tetragonal O3 Y2 (P4₂/nnm)
functional: DFT (PBEsol)
relative energy vs. the P42/mcm polymorph: 142.5 meV/atom